clean (110) surface of molybdenum, band of the twist of CH2 bonded to two Mo and N (one mode per cell) at the reacting site after the step NMe2* → MeN=CH2* + H* (earlier: NMe2 is adsorbed alone), slab model with a cell area of 1.1 nm² by rev-vdW-DF2 (remark: not checked against measurements; the product may have lower forms) -> infrared intensity (per cell, field normal to the surface) 2.4 km/mol
SiO<sub>2</sub>(101) (α-cristobalite, 4.9 single silanols/nm²), band of the Si-O stretch of OH bonded to Si (mixed with the motion of the slab's own bonds; the lower in wavenumber of 2 such; one mode per cell) at the reacting site after the step O-H* + SiH3(NiPr2) → O-SiH3* + HNiPr2, slab model with a cell area of 1.6 nm² by rev-vdW-DF2 (remark: not checked against measurements; another conformer than in r2SCAN+rVV10; the product may have lower forms) -> infrared intensity (per cell, field normal to the surface) 20 km/mol
a-InGaZnO<sub>4</sub> terminated by OH at an areal density of 6.9 nm⁻², band of the bend of OH bonded to Ga and W (the highest in wavenumber of 3 such; 2 modes per cell) at the reacting site after the step O-WF5* + H2O → O-WF4(OH)* + HF (earlier: WF6 binds at O-H and loses F as HF), slab model with a cell area of 1.2 nm² by r2SCAN+rVV10 (remark: not checked against measurements; one small patch, and a learned potential made the glass; the product may have lower forms) -> infrared intensity (per cell, field normal to the surface) 26 km/mol
(0001)-oriented β-Si<sub>3</sub>N<sub>4</sub> with 6.0 NH<sub>2</sub> and 6.0 NH surface species per nm², band of the antisymmetric Hf-N stretch of NH2 bonded to Hf (2 modes per cell) at the reacting site before the step N-H* + N-Hf(NH2)3* → (N)2Hf(NH2)2* + NH3 (earlier: HfCl4 binds at N-H and loses Cl as HCl, then NH3 replaces the grafted group's Cl with NH2, releasing HCl (three times)), slab model with a cell area of 1.5 nm² by PBEsol (remark: not checked against measurements; less sure, as it couples to atoms that were held; rough, from few k-points) -> infrared intensity (per cell, summed over both in-plane directions) 240 km/mol
hydroxylated bixbyite-type Y<sub>2</sub>O<sub>3</sub>(111) (3.1 bridging OH nm⁻²), band of the bend of OH bonded to three Y (the higher in wavenumber of 2 such; 2 modes per cell) at the reacting site before the step O-H* + MoO2Cl2 → O-MoO2Cl* + HCl, slab model with a cell area of 1.9 nm² by rev-vdW-DF2 (remark: not checked against measurements) -> infrared intensity (per cell, field normal to the surface) 5.1 km/mol
bare GaN(10-10), band of the rock of CH3 bonded to N (the highest in wavenumber of 3 such; one mode per cell) at the reacting site after the step SiMe3(NMe2) → SiMe3* + NMe2*, 1.0 nm² cell by PBEsol (remark: not checked against measurements; the product may have lower forms) -> infrared intensity (per cell, field normal to the surface) 11 km/mol
clean (0001) surface of ruthenium, band of the up-and-down vibration of H bonded to three Ru (one mode per cell) at the reacting site after the step aniline → NHPh* + H* (aniline dissociates at a bond to H), slab model with a cell area of 1.0 nm² by rev-vdW-DF2 (remark: not checked against measurements; the product may have lower forms) -> infrared intensity (per cell, field normal to the surface) 0.2 km/mol
bare Si(001)-2×1, band of the antisymmetric deformation of GeH3 bonded to Si (2 modes per cell) at the reacting site after the step GeH4(g) → GeH3* + H* (at the two atoms of one dimer (bare Si and bare Sn)), slab model with a cell area of 2.4 nm² by PBEsol (remark: not checked against measurements; the product may have lower forms; rough, from few k-points) -> infrared intensity (per cell, summed over both in-plane directions) 200 km/mol
hydroxylated monoclinic HfO<sub>2</sub>(-111) slab carrying 2.3 bridging and 2.3 terminal OH groups per square nanometer, band of the bend of OH bonded to Hf (one mode per cell) at the reacting site before the step O-H* + O-MoO2Cl* → (O)2MoO2* + HCl (earlier: MoO2Cl2 binds at O-H and loses Cl as HCl), slab model with a cell area of 1.3 nm² by PBEsol (remark: not checked against measurements; other bonds also changed, which the equation doesn't show) -> infrared intensity (per cell, field normal to the surface) 15 km/mol
AlN(10-10), with one F on each top Al and one H on each top N, band of the antisymmetric Al-N stretch of NH bonded to three Al (7 modes per cell), slab model with a cell area of 0.9 nm² by PBEsol (remark: not checked against measurements) -> infrared intensity (per cell, field normal to the surface) 2.9 km/mol
bare Rh(111), band of the bend of NH bonded to N and two Rh (the higher in wavenumber of 2 such; one mode per cell) at the reacting site after the step N2H4 → NHNH2* + H* (N2H4 dissociates at a bond to H), 1.0 nm² cell by PBEsol (remark: not checked against measurements; the product may have lower forms) -> infrared intensity (per cell, field normal to the surface) 0.0 km/mol
hydroxyl-covered (0001) facet of hexagonal-phase La<sub>2</sub>O<sub>3</sub> (10.0 OH/nm²), band of the bend of OH bonded to two La (the highest in wavenumber of 3 such; one mode per cell) at the reacting site before the step O-H* + HfCl4 → O-HfCl3* + HCl, slab model with a cell area of 1.2 nm² by rev-vdW-DF2 (remark: not checked against measurements; one of several forms of this termination) -> infrared intensity (per cell, field normal to the surface) 1.4 km/mol
otherwise hydrogen-covered germanium (110) face, band of the rock of GeH3 bonded to Ge (2 modes per cell) at the reacting site after the step GeH4(g) → GeH3* + H* (at two bonded surface atoms (bare Ge and bare Ge)), slab model with a cell area of 1.4 nm² by rev-vdW-DF2 (remark: not checked against measurements; the product may have lower forms) -> infrared intensity (per cell, field normal to the surface) 1.5 km/mol
hydroxylated (1-102) surface of α-Al<sub>2</sub>O<sub>3</sub> at OH coverages of 4.1 nm⁻² (terminal) and 4.1 nm⁻² (bridging), band of the symmetric C-H stretch of CH3 bonded to Si (3 modes per cell) at the reacting site after the step O-H* + SiMe3(NMe2) → O-SiMe3* + HNMe2, slab model with a cell area of 1.2 nm² by r2SCAN+rVV10 (remark: not checked against measurements; the product may have lower forms) -> infrared intensity (per cell, field normal to the surface) 8.0 km/mol
clean β-Ga<sub>2</sub>O<sub>3</sub>(010) slab, band of the rock of CH3 bonded to N (the 3rd highest in wavenumber of 3 such; 2 modes per cell) at the reacting site after the step SiMe3(NMe2) → SiMe3* + NMe2*, slab model with a cell area of 1.4 nm² by PBEsol (remark: not checked against measurements; the product may have lower forms; rough, from few k-points) -> infrared intensity (per cell, summed over both in-plane directions) 34 km/mol
TiN(111) with a full layer of O where the next N would be and H on 1/3 of those O, band of the symmetric Ti-O stretch of OH bonded to three Ti (mixed with the Ti-O stretch of O bonded to three Ti; the higher in wavenumber of 2 such; 3 modes per cell), slab model with a cell area of 0.9 nm² by PBEsol (remark: not checked against measurements; an idealized termination) -> infrared intensity (per cell, field normal to the surface) 0.0 km/mol